{"formula": "Mg8 Pd2 Sn1", "sg": "Imm2, no. 44", "xc": "DFT (r2SCAN)", "colour parameter L*": 88, "a*": -3, "CIE b*": 0.00, "chroma C*": 3}